[harmonic transition-state theory on optB88-vdW//rev-vdW-DF2] the reaction CH3OH* → CH3* + OH* on Mo(110) precovered with 2.3 (Cp) per nm², 1.75 nm² cell (remark: the same calculation in rev-vdW-DF2 missed its lab check on clean surfaces' barriers): decadic logarithm of the forward rate coefficient in s⁻¹ at 200 °C = 5.2, decadic logarithm of the forward rate coefficient in s⁻¹ at 300 °C = 6.8, decadic logarithm of the forward rate coefficient in s⁻¹ at 400 °C = 7.9, base-10 logarithm of the per-site reverse rate constant in s⁻¹ at 300 °C and unit coverages = -10.5
[RPBE//rev-vdW-DF2] reaction Cu(cyclo[CH2CH2CHCHCH2CHCHCH])(hfac)* → Cu(hfac)* + cyclo[CH2CH2CHCHCH2CHCHCH]* on Al/Cu-terminated η2-CuAl(001) (axes b < c < a), hfac: hexafluoroacetylacetonate (remark: close to its periodic image, so may depend on the cell's size; no saddle, and the path may rise further): energy barrier of the proposed pathway from the adsorbed reactant = 0.08 eV
[ωB97X-D3(BJ)] reactant complex of the gas-phase ligand exchange Ir(Me-amd)(CO)2 + Al(CH3)3 → Ir(CH3)(CO)2 + Al(Me-amd)(CH3)2, singlet; Me-amd: N,N'-dimethylacetamidinate: S_rel (298 K, 1 bar, separated reactants as zero) = -207.0 J/(mol K), sum of Hirshfeld charges on the atoms of the first reactant = 0.36 e
[r²SCAN on r²SCAN+rVV10 geometries] monoclinic ZrO2(-111) hydroxylated to 4.5 bridged OH groups/nm², O atom (bonded to C, and to Zr of the surface; accepting an H bond from O) of intact adsorbed CF3COOH, coverage = 0.75/nm2 (remark: at best metastable, as a reacted form is lower; a bond of the surface opens): atoms-in-molecules (AIM) charge on O in the ground state = -1.25 e, final-state Bader charge of O, including the core-hole charge = -0.72 e, Bader electrons gained by the adsorbate upon core-hole creation (overestimates the charge transfer) = 0.33